When Si–O scission (cluster: Si(CH<sub>3</sub>)<sub>3</sub>-OSiH<sub>3</sub>, model for: low-k OSG, etchant: aq. H<sub>2</sub>F<sub>3</sub>⁻) (3 further explicit waters, etchant at 1 mol/L, direct path with no adduct) is calculated with LC-ωPBE-D3(BJ)/SMD//B3LYP-D4 (remark: this method missed its lab check), the ΔG<sub>RC</sub> relative to isolated reactants (T = 25 °C) is 31.4 kJ mol⁻¹, the free-energy barrier from the separated reactants at 25 °C for forming Si–F and breaking Si–O with 2 H transfers is 85.5 kJ mol⁻¹ and the relative Gibbs energy of the post-reaction complex (25 °C, separated reactants as zero) is 29.9 kJ mol⁻¹.

We ran ωB97M-V/SMD//B3LYP-D4 on the breaking of the Si-O bond in a cluster model of SiO<sub>2</sub>, Si(OH)<sub>2</sub>F-OSiH<sub>3</sub>, on reaction with H<sub>2</sub>SO<sub>4</sub> in the aqueous phase (3 further explicit waters, etchant at 1 mol/L, its parts already together, associative path) (remark: this method missed its lab check) and found that its ΔG<sub>RC</sub> relative to isolated reactants (T = 25 °C) is 23.9 kJ mol⁻¹, its G<sub>rel</sub> of the 1st TS (forming Si–O bond, 25 °C, zero at separated reactants) is 41.9 kJ mol⁻¹, its Gibbs free energy of the first intermediate (adduct) relative to the separated reactants at 25 °C is 39.4 kJ mol⁻¹, its ΔG‡(TS2, H transfer) measured from the separated reactants at 25 °C is 71.1 kJ mol⁻¹, its G(INT2, adduct) − G(separated reactants) at 25 °C is 66.9 kJ mol⁻¹ and its free energy of the third transition state (Si-O bond breaking) with respect to the isolated reactants at 25 °C is 68.4 kJ mol⁻¹.

When the aqueous cleavage of the Si-N bond of Si(OPO(OH)2)(OH)2-NHSiH3 (a cluster model of nitride in phosphoric acid) by water (helped by H3PO4) (3 further explicit waters, etchant at 1 mol/L, associative path) is calculated with r2SCAN-D4/SMD//B3LYP-D4 (remark: this method missed its lab check), the ΔG<sub>RC</sub> relative to isolated reactants (T = 25 °C) is -15.9 kJ mol⁻¹, the G<sub>rel</sub> of the 1st TS (forming Si–O bond, 25 °C, zero at separated reactants) is 5.8 kJ mol⁻¹, the Gibbs free energy of the first intermediate (adduct) relative to the separated reactants at 25 °C is -15.3 kJ mol⁻¹, the G(INT2, adduct) − G(separated reactants) at 25 °C is -19.6 kJ mol⁻¹, the free energy of the third transition state (Si-N bond breaking) with respect to the isolated reactants at 25 °C is -9.8 kJ mol⁻¹ and the relative Gibbs energy of the post-reaction complex (25 °C, separated reactants as zero) is -80.2 kJ mol⁻¹.

We ran LC-ωPBE-D3(BJ)/SMD//B3LYP-D4 on the water-induced splitting of the Si–N linkage of Si(NH<sub>2</sub>)<sub>3</sub>-NHSiH<sub>3</sub> (a molecular model of silicon nitride) in aqueous media (3 further explicit waters, in pure water, associative path) (remark: this method missed its lab check) and found that its ΔG<sub>RC</sub> relative to isolated reactants (T = 25 °C) is 9.7 kJ mol⁻¹, its G<sub>rel</sub> of the 1st TS (forming Si–O bond, 25 °C, zero at separated reactants) is 73.9 kJ mol⁻¹, its Gibbs free energy of the first intermediate (adduct) relative to the separated reactants at 25 °C is -8.3 kJ mol⁻¹, its ΔG‡(TS2, H transfer) measured from the separated reactants at 25 °C is 29.8 kJ mol⁻¹, its G(INT2, adduct) − G(separated reactants) at 25 °C is 25.0 kJ mol⁻¹ and its Gibbs free energy of the third intermediate (adduct) relative to the separated reactants at 25 °C is 8.3 kJ mol⁻¹.

We ran LC-ωPBE-D3(BJ)/SMD//B3LYP-D4 on the aqueous cleavage of the Si-C bond of Si(OH)3-CH2NH2 (a cluster model of a low-k film, as made or after a plasma) by acid hydrolysis with H3O⁺ (3 further explicit waters, etchant at 1 mol/L, associative path) (remark: this method missed its lab check) and found that its ΔG<sub>RC</sub> relative to isolated reactants (T = 25 °C) is -39.8 kJ mol⁻¹, its G<sub>rel</sub> of the 1st TS (forming Si–O bond, 25 °C, zero at separated reactants) is 0.4 kJ mol⁻¹, its Gibbs free energy of the intermediate (adduct) relative to the separated reactants at 25 °C is -1.4 kJ mol⁻¹, its Gibbs energy at 25 °C of the second activated complex (Si–C bond scission and 2 hydrogen transfers) taking the separated reactants as zero is 127.2 kJ mol⁻¹ and its relative Gibbs energy of the post-reaction complex (25 °C, separated reactants as zero) is -146.1 kJ mol⁻¹.

We ran ωB97M-V/SMD//B3LYP-D4 on the aqueous cleavage of the Ti-O bond of Ti(OH)3-OSi(OH)3 (a cluster model of a silicate of Ti) by HF2⁻ (3 further explicit waters, etchant at 1 mol/L, a path on which the metal first binds the new group) (remark: this method missed its lab check; includes the metal's uptake of water; the metal may hold too few waters; forms with a further bridge, which can be much lower, were left out) and found that its ΔG<sub>RC</sub> relative to isolated reactants (T = 25 °C) is -7.4 kJ mol⁻¹, its G<sub>rel</sub> of the 1st TS (forming Ti–F bond, 25 °C, zero at separated reactants) is 6.5 kJ mol⁻¹, its G<sub>rel</sub> of the 1st intermediate (intact bond, new metal-bound group other than H2O, T = 25 °C, referenced to separated reactants) is -31.7 kJ mol⁻¹, its Gibbs free energy of TS2 (Ti–F bond formation) relative to the separated reactants at 25 °C is -19.5 kJ mol⁻¹, its ΔG of the second intermediate vs. separated reactants (bond intact, new ligand other than H2O on the metal, 25 °C) is -64.5 kJ mol⁻¹ and its Gibbs free energy of TS3 (2 H transfers) relative to the separated reactants at 25 °C is -9.0 kJ mol⁻¹.

When Si–C bond cleavage in the SiC or SiCO cluster model Si(OH)<sub>3</sub>-CH<sub>2</sub>CH<sub>2</sub>SiH<sub>3</sub> by F⁻ in aqueous solution (3 further explicit waters, etchant at 1 mol/L, associative path) is calculated with LC-ωPBE-D3(BJ)/SMD//B3LYP-D4 (remark: this method missed its lab check), the ΔG<sub>RC</sub> relative to isolated reactants (T = 25 °C) is 18.6 kJ mol⁻¹, the G<sub>rel</sub> of the 1st TS (forming Si–F bond, 25 °C, zero at separated reactants) is 60.6 kJ mol⁻¹, the Gibbs free energy of the intermediate (adduct) relative to the separated reactants at 25 °C is 47.1 kJ mol⁻¹, the ΔG<sub>TS2</sub> relative to the free reactants (Si-C breaking with H transfer, T = 25 °C) is 181.0 kJ mol⁻¹ and the relative Gibbs energy of the post-reaction complex (25 °C, separated reactants as zero) is -51.6 kJ mol⁻¹.

When the splitting of the silicon model compound SiF<sub>3</sub>-SiH<sub>3</sub> at the Si-Si bond by HF in water (3 further explicit waters, etchant at 1 mol/L, associative path) is calculated with DLPNO-CCSD(T)/CBS//B3LYP-D4 plus ωB97M-V/SMD solvation (remark: this method missed its lab check), the ΔG<sub>RC</sub> relative to isolated reactants (T = 25 °C) is 26.2 kJ mol⁻¹, the ΔG‡(TS1) relative to separated reactants (Si–F formation + 2 H transfers, 25 °C) is 38.3 kJ mol⁻¹, the Gibbs free energy of the intermediate (adduct) relative to the separated reactants at 25 °C is 17.1 kJ mol⁻¹, the Gibbs energy of the second transition state relative to the separated reactants (Si-O forms, Si-Si breaks and H transfer, 25 °C) is 111.9 kJ/mol and the relative Gibbs energy of the post-reaction complex (25 °C, separated reactants as zero) is -95.0 kJ mol⁻¹.